Calculated properties

According to r2SCAN, ordered LaW$_{2}$Si$_{0.5}$Ge$_{1.5}$C (space group I4mm, no. 107) (-1.6% [110] uniaxial strain) has a lowest optical phonon at the zone centre (negative if imaginary) of 74.75 cm⁻¹.
At the HISS level, Ta$_{5}$V (space group P2/m, no. 10) shows a volume of 17.4 Å³ per atom.